| Formula | Symmetry | System | Functional | Remark | Result |
|---|---|---|---|---|---|
| tetragonal Ti2CuPd5 | No. 139 | ε_biax = -1.2% in the (001) plane | EAM (force field) | - | energy relative to the unstrained cell 1.449 meV/atom; mean in-plane stress, positive in tension -1.316 GPa |
| rhombohedral BeHg2ZnTe4 | No. 160 | ε_biax = -1.2% in the (10-10) plane | MACE-MPA-0 (machine-learned potential) | - | energy relative to the unstrained cell 2.073 meV/atom; mean in-plane stress, positive in tension -0.893 GPa |
| orthorhombic Ga3AlP2Sb2 | No. 35 | +3% uniaxial strain parallel to [001] | SevenNet-0 (machine-learned potential) | - | energy relative to the unstrained cell 3.623 meV/atom; uniaxial stress, positive in tension 1.593 GPa |
| SiGe4C | P3m1 | +2.25% uniaxial strain along [1-100] | hybrid DFT (HSE06) | - | energy relative to the unstrained cell 4.139 meV/atom; uniaxial stress, positive in tension 3.116 GPa |
| B3 BeSe | - | ε_biax = +2.4% in the (111) plane | LAK | - | energy relative to the unstrained cell 11.52 meV/atom; mean in-plane stress, positive in tension 4.196 GPa |
| zincblende BeTe | - | under +0.75% shear between [110] and [001] | GFN1-xTB (tight binding) | - | energy relative to the unstrained cell 0.274 meV/atom; shear stress 0.565 GPa |
| KCdSbCl6 | P312 | -3% biaxial strain in the (0001) plane | DFT (PBEsol) | - | energy relative to the unstrained cell 5.307 meV/atom; mean in-plane stress, positive in tension -0.904 GPa |
| cubic Au | No. 225 | ε_biax = +3% in the (111) plane | DFT (PBEsol) | doubtful | energy relative to the unstrained cell 12.35 meV/atom |
| orthorhombic CaO2 | No. 33 | ε_biax = -2% in the (001) plane | BLYP | - | energy relative to the unstrained cell 5.128 meV/atom; mean in-plane stress, positive in tension -3.119 GPa |
| orthorhombic Sc4AsSe3 | No. 65 | ε_biax = +3% in the (001) plane | PET-OMat-S (machine-learned potential) | - | energy relative to the unstrained cell 14.44 meV/atom; mean in-plane stress, positive in tension 3.624 GPa |
| cubic Si | No. 206 | -3% (001) biaxial strain, out-of-plane dimension fixed | DFT (r2SCAN) | - | energy relative to the unstrained cell 25.79 meV/atom; mean in-plane stress, positive in tension -7.794 GPa |
| orthorhombic Pb3SnS4 | No. 38 | +1.6% (001) biaxial strain, out-of-plane dimension fixed | r²SCAN+rVV10 | - | energy relative to the unstrained cell 5.436 meV/atom; mean in-plane stress, positive in tension 2.066 GPa |
| monoclinic Pb5SnS2Te4 | No. 6 | ε_biax = -1.2% in the (100) plane | PET-OMAD-S (machine-learned potential) | - | energy relative to the unstrained cell 1.378 meV/atom; mean in-plane stress, positive in tension -0.601 GPa |
| HfNi5 | Cmmm | -3% biaxial strain in the (100) plane | PET-OMAD-S (machine-learned potential) | - | energy relative to the unstrained cell 18.65 meV/atom; mean in-plane stress, positive in tension -9.006 GPa |
| tetragonal Ga2AlBN4 | No. 111 | under +0.75% shear between [100] and [001] | DFT (PBEsol) | - | energy relative to the unstrained cell 0.314 meV/atom; shear stress 1.401 GPa |
| cubic MgScCu2 | No. 225 | ε_biax = +2% in the (111) plane | SevenNet-l3i5 (machine-learned potential) | - | energy relative to the unstrained cell 5.543 meV/atom; mean in-plane stress, positive in tension 2.749 GPa |
| cubic TiAuIn | No. 216 | ε_biax = +3% in the (001) plane | DFT (r2SCAN) | - | energy relative to the unstrained cell 16.45 meV/atom; mean in-plane stress, positive in tension 4.270 GPa |
| kesterite-type MgCu2SnSe4 | - | under +1.5% shear between [110] and [001] | SevenNet-0 (machine-learned potential) | - | energy relative to the unstrained cell 0.328 meV/atom; shear stress 0.285 GPa |
| cubic InN | No. 216 | -1.2% uniaxial strain parallel to [111] | MS0 | - | energy relative to the unstrained cell 1.577 meV/atom; uniaxial stress, positive in tension -2.390 GPa |
| tetragonal BaSrCu2S2F2 | No. 99 | under +1.2% shear between [110] and [001] | r²SCAN+D4 | - | energy relative to the unstrained cell 0.328 meV/atom; shear stress 0.496 GPa |
| orthorhombic Mg2ZnCdPt2O8 | No. 44 | +1% uniaxial strain parallel to [010] | DFT (PBEsol) | - | energy relative to the unstrained cell 0.794 meV/atom; uniaxial stress, positive in tension 2.227 GPa |
| rhombohedral B4PAsSb2 | No. 160 | -1% uniaxial strain parallel to [11-20] | DFT (PBEsol) | - | energy relative to the unstrained cell 1.215 meV/atom; uniaxial stress, positive in tension -2.592 GPa |
| orthorhombic TaRh2 | No. 63 | ε_biax = -2.4% in the (010) plane | SevenNet-l3i5 (machine-learned potential) | - | energy relative to the unstrained cell 15.70 meV/atom; mean in-plane stress, positive in tension -7.286 GPa |
| trigonal AcHgO6I | No. 149 | ε_biax = +3% in the (10-10) plane | rVV10 | - | energy relative to the unstrained cell 9.066 meV/atom; mean in-plane stress, positive in tension 3.033 GPa |